DFT results

With mBEEF, we obtain for Sb substituting for Sn in Hf3Sn2S2Se8 [P-3m1] (1 in 6) (remark: doubtful: it includes the strain energy of another functional's geometry) a ΔE$_{sub}$ of 0.91 eV.

With r2SCAN+rVV10, we obtain for a (0001) slab of rhombohedral V$_3$Ru$_2$Fe$_2$ [No. 166] (5.9-Å-thick slab) (remark: doubtful) a surface formation energy of 3.05 J/m2.